Simulation summary

derived from DFT (r2SCAN) gives cubic ZrOS a band gap of the r2SCAN starting point for G0W0 of 2.85 eV.
derived from DFT (r2SCAN) predicts that orthorhombic MoBi2O6 [Cmce, no. 64] has a band gap of the r2SCAN starting point for G0W0 of 0.45 eV.
derived from DFT (r2SCAN) gives Ba4Bi2O9 [P63/mmc] a band gap of the r2SCAN starting point for G0W0 of 2.40 eV.
derived from DFT (r2SCAN) gives stillwellite-type SrBPO5 a band gap of the r2SCAN starting point for G0W0 of 6.28 eV.
derived from DFT (r2SCAN) gives tetragonal Ga2GeTe [I-42d, no. 122] a band gap of the r2SCAN starting point for G0W0 of 0.79 eV.
derived from DFT (r2SCAN) gives Mg4HgS5 [R3m] a band gap of the r2SCAN starting point for G0W0 of 1.71 eV.
derived from DFT (r2SCAN) predicts that Ag2In2SeS3 [C2] has a band gap of the r2SCAN starting point for G0W0 of 0.74 eV.
derived from DFT (r2SCAN) gives monoclinic Sb2Se3O10 [C2/c, no. 15] a band gap of the r2SCAN starting point for G0W0 of 4.10 eV.
derived from DFT (r2SCAN) gives orthorhombic ZnCu2SiS4 [Pmn2_1, no. 31] a band gap of the r2SCAN starting point for G0W0 of 1.73 eV.
derived from DFT (r2SCAN) predicts that monoclinic ordered CuBTe1.5S0.5 [C2, no. 5] has a band gap of the r2SCAN starting point for G0W0 of 1.09 eV.
derived from DFT (r2SCAN) gives monoclinic CuSi2P3 [Cc, no. 9] a band gap of the r2SCAN starting point for G0W0 of 0.52 eV.
derived from DFT (r2SCAN) predicts that orthorhombic VInO4 [Cmcm, no. 63] has a band gap of the r2SCAN starting point for G0W0 of 3.60 eV.